{"compound": "hexagonal Al3Ir", "space_group": "P63/mmc, No. 194", "method": "DFT (LDA)", "volume [Å³/atom]": 15.0}